{"compound": "Sr2AgO4", "space_group": "I4/mmm", "method": "PBE", "unit cell dimension a [Å]": 4.097, "c-axis lattice parameter [Å]": 12.47, "ρ [g/cc]": 5.508, "⟨d_NN⟩ [Å]": 2.157, "minimum nearest-neighbour distance [Å]": 2.049}
{"compound": "Ga₅AlN₆ (gallium aluminum nitride)", "space_group": "R3", "system": "germanium on the gallium site (site 3 of 3), 1-in-10 replacement", "method": "PBE", "unit cell dimension a [Å]": 5.571, "c-axis lattice parameter [Å]": 15.76, "mean dopant–neighbour distance over the 4 closest atoms [Å]": 1.937, "change in average atomic volume [%]": 1.697}
{"compound": "sodium lanthanum titanate", "space_group": "I4̄2m", "method": "PBE", "unit cell dimension a [Å]": 5.467, "c-axis lattice parameter [Å]": 7.871, "ρ [g/cc]": 4.992, "⟨d_NN⟩ [Å]": 2.077, "minimum nearest-neighbour distance [Å]": 1.968}
{"compound": "Al3 B1 N4", "space_group": "P4̄2m", "system": "beryllium on the aluminum site (site 2 of 2), (001)-oriented, in-plane biaxial strain of +2.4%, 1 of 12 sites doped", "method": "PBEsol", "unit cell dimension a [Å]": 4.296, "c-axis lattice parameter [Å]": 4.031, "mean dopant–neighbour distance over the 4 closest atoms [Å]": 1.840, "change in average atomic volume [%]": -1.548}